DFT-r2SCAN predicts that RbMoTeO6 (No. 149) (uniaxial [0001] strain of -1%) has a density of states within about 0.2 eV of the Fermi energy of 0.205 states/eV per atom.
DFT-HSE06 predicts that YPdSn (No. 189) (cell parameters taken from LaPdSn) has a density of states within about 0.2 eV of the Fermi energy of 0.324 states/eV per atom.
DFT-HSE06 gives FeSi2 (No. 225) (+3.6% biaxial strain parallel to (001)) a density of states within about 0.2 eV of the Fermi energy of 0.602 states/eV per atom, a Fermi-surface average of vF of 5.737 10⁵ m/s, an E_strain of 16.18 meV per atom and a mean in-plane normal stress in the tension-positive convention of 6.568 GPa.
AM05 predicts that CaAgCuSi2 (No. 119) (under 4.5 GPa) has a density of states within about 0.2 eV of the Fermi energy of 0.269 states/eV per atom.
rVV10 predicts that NbPd2 (No. 71) (-3% biaxial strain parallel to (100)) has a density of states within about 0.2 eV of the Fermi energy of 0.654 states/eV per atom, a Fermi-surface average of vF of 4.588 10⁵ m/s, an E_strain of 27.72 meV per atom and a mean in-plane normal stress in the tension-positive convention of -8.743 GPa.
r2SCAN+SOC gives Rb2PdF5 (No. 123) (+1.2% biaxial strain parallel to (100)) a density of states within about 0.2 eV of the Fermi energy of 0.071 states/eV per atom, an E_strain of 1.425 meV per atom and a mean in-plane normal stress in the tension-positive convention of 0.956 GPa.
DFT-PBEsol predicts that CaIr2BP (I4mm) has a density of states within about 0.2 eV of the Fermi energy of 0.264 states/eV per atom, a GH of 99.01 GPa, an isotropic Young's modulus in the Voigt–Reuss–Hill (VRH) scheme of 229.1 GPa, an elastic constant C11 of 346.4 GPa, an elastic constant C12 of 155.7 GPa and an elastic constant C13 of 48.09 GPa.
DFT-HSE06 gives PdCoO2 delafossite (-1.2% biaxial strain parallel to (0001)) a density of states within about 0.2 eV of the Fermi energy of 0.076 states/eV per atom, an E_strain of 4.124 meV per atom and a mean in-plane normal stress in the tension-positive convention of -5.543 GPa.
MS-B86bl gives NbRuCu4 (No. 216) a density of states within about 0.2 eV of the Fermi energy of 0.571 states/eV per atom.
r2SCAN+SOC predicts that TiCuRhGa (No. 216) has a density of states within about 0.2 eV of the Fermi energy of 0.752 states/eV per atom and a Fermi-surface average of vF of 3.027 10⁵ m/s.
WC predicts that Pd3In (No. 221) (uniaxial [110] strain of -1.6%) has a density of states within about 0.2 eV of the Fermi energy of 0.796 states/eV per atom, a Fermi-surface average of vF of 3.588 10⁵ m/s, an E_strain of 1.561 meV per atom and a stress along the uniaxial loading direction (positive for tension) of -2.095 GPa.
DFT-PBEsol predicts that B2 CoGa (No. 221) has a density of states within about 0.2 eV of the Fermi energy of 0.707 states/eV per atom, a Fermi-surface average of vF of 2.673 10⁵ m/s, a GH of 75.33 GPa, an isotropic Young's modulus in the Voigt–Reuss–Hill (VRH) scheme of 201.0 GPa, an elastic constant C11 of 250.0 GPa and an elastic constant C12 of 178.4 GPa.